4H-SiC crystal grown in hydrogen (10^−1 bar, 1300 °C, anion share 1) with Al incorporated at 10^17.2 cm⁻³ and then heat-treated at 1200 °C
functional: HSE06 defect energies in mass action
remark: hydrogen from H2 or its compound with the anion, whichever gives it the lower chemical potential; an upper limit
decimal logarithm of the compensation charge density in cm⁻³: 12

threefold-coordinated F in 3 nm HfO2 on 1.6 nm SiO2 with a −0.2 V dipole
functional: r²SCAN (Freysoldt)
E_b: 0.000 eV
log10 of the threshold voltage shift in mV: -0.268
log₁₀ of the gate current density J_g in A/cm²: -4.70
log10 of the RTN magnitude in µV: 2.27

thallium(I) tetrachlorogallate (TlGaCl4) (I-42m, No. 121)
functional: r²SCAN+rVV10
ρ: 3.77 g/cm³
energy relative to competing phases: 8 meV/atom
atomisation energy per atom: 3.17 eV atom⁻¹

LaCu2P2(103) surface (I4/mmm, No. 139)
functional: r²SCAN+rVV10
work function: 3.9 eV